Calculated properties

Calculations on ZrN (space group Fm-3m) (in biaxial tension in (111), equal strains in the plane, free along its normal) with DFT-r2SCAN yield an initial slope of the equibiaxial stress–strain curve of 462 GPa.